DFT results

| crystal | case | functional | height of P above the clean surface's top atoms [Å] | distance from P to the nearest Rh [Å] | Bader charge of P [e] |
|---|---|---|---|---|---|
| first-order saddle point for P diffusion into the stepped Rh(211) surface | P at 1.4 atoms/nm², between the most stable on-surface site and the most stable site in the 2.15–4.3 Å subsurface region | rev-vdW-DF2 | -4.06 | 2.14 | 0.50 |